Simulation summary

r2SCAN with spin–orbit coupling gives K₄CdP₂ (space group #166) a VB spin splitting of 0.00 meV, a coefficient α of the SOC-induced valence-band spin splitting of 0.00 eV Å, a conduction band spin-splitting energy of 0.00 meV and a k-linear conduction-band spin-splitting coefficient of 0.00 eV Å. r2SCAN with spin–orbit coupling predicts that C₂₆H₃₀N₈O₆S₂ (space group #2) has a VB spin splitting of 0.00 meV, a coefficient α of the SOC-induced valence-band spin splitting of 0.00 eV Å, a conduction band spin-splitting energy of 0.00 meV and a k-linear conduction-band spin-splitting coefficient of 0.00 eV Å. r2SCAN with spin–orbit coupling predicts that RbBrO4 (space group Pnma) has a VB spin splitting of 0.00 meV, a coefficient α of the SOC-induced valence-band spin splitting of 0.00 eV Å, a conduction band spin-splitting energy of 0.00 meV and a k-linear conduction-band spin-splitting coefficient of 0.00 eV Å. r2SCAN with spin–orbit coupling gives NH4(H3PO4)(H2PO4) (space group P21/c) a VB spin splitting of 0.00 meV, a coefficient α of the SOC-induced valence-band spin splitting of 0.00 eV Å, a conduction band spin-splitting energy of 0.00 meV and a k-linear conduction-band spin-splitting coefficient of 0.00 eV Å.